| Compound | Case | Functional | Remark | Shortest bond from adsorbate H to surface O [Å] |
|---|---|---|---|---|
| atomic H adsorbed on bare α-Al₂O₃(1-102) | adsorbate surface density 0.82 × 10¹⁸ m⁻² | r2SCAN+rVV10 | - | 0.99 |
| atomic H adsorbed on bare monoclinic HfO2(001) | coverage 0.95 per nm² | r2SCAN+rVV10 | the surface is metastable, as it has a lower form | 0.97 |